DFT results

According to DFT-PBEsol, Sc3Al2InN6 in No. 25 has an isotropic aggregate V_P of 8.909 km/s, a polycrystalline transverse sound velocity of 5.278 km/s and a Θ_D (elastic) of 793.6 K.